Simulation summary

near-interface V_S–Cl defect in an a-HfO2/ML WS2 stack, 1.5 Å from interface 1, on the WS2 monolayer side
functional: HSE06+D3(BJ)
remark: one site in one model; includes a wider rearrangement of the stack; its depth differs with its charge; this method missed its lab check
(+1/-1) charge transition level above the VBM of monolayer WS2: 1.50 eV
(-1/-2) charge transition level above the VBM of monolayer WS2: 1.52 eV
(-2/-3) charge transition level above the VBM of monolayer WS2: 2.07 eV